LDA gives tetragonal TlRbCs2Cl4 (I4/mmm) (remark: doubtful: it includes the strain energy of another functional's geometry) a mixing energy relative to Rb3TlCl4 and Cs3TlCl4 in the I4/mmm structure of 6.312 meV per atom.